Calculations on Fe2Se2Cl15 (P-1) with r2SCAN+rVV10 yield a maximum magnetic moment on an individual atom of 3.71 μB and a μ0M of 0.02 T.
With DFT (r2SCAN), we obtain for GdCo₂B₆ (No. 71) a maximum magnetic moment on an individual atom of 6.94 μB, a μ0M of 0.00 T, an unsigned degree of spin polarisation at EF of 0.0 % and an energy by which FM order is favored over the best competing order of -4 meV per magnetic atom.
Calculations on MnIr3Pt2Cu2 (P4/mmm) with DFT (r2SCAN) yield a maximum magnetic moment on an individual atom of 3.93 μB, a μ0M of 0.00 T, an unsigned degree of spin polarisation at EF of 0.0 % and an energy by which FM order is favored over the best competing order of -175.8 meV per magnetic atom.
With r2SCAN+U, we obtain for BaCo2V2O8 (R-3) a maximum magnetic moment on an individual atom of 2.59 μB, a μ0M of 0.00 T and an energy by which FM order is favored over the best competing order of -7 meV per magnetic atom.
With DFT (r2SCAN), we obtain for Na₄NiO₄ (No. 137) a maximum magnetic moment on an individual atom of 2.00 μB and a μ0M of 0.33 T.
With r2SCAN+rVV10, we obtain for K₂MnI₆ (No. 14) a maximum magnetic moment on an individual atom of 3.62 μB, a μ0M of 0.10 T and an energy by which FM order is favored over the best competing order of 3.6 meV per magnetic atom.
With r2SCAN+U, we obtain for Li₂Y₂MoO₅ (No. 2) a maximum magnetic moment on an individual atom of 2.12 μB and a μ0M of 0.00 T.
With r2SCAN+rVV10, we obtain for Tl2ReCl6 (Fm-3m) a maximum magnetic moment on an individual atom of 1.78 μB, a μ0M of 0.00 T and an energy by which FM order is favored over the best competing order of -19 meV per magnetic atom.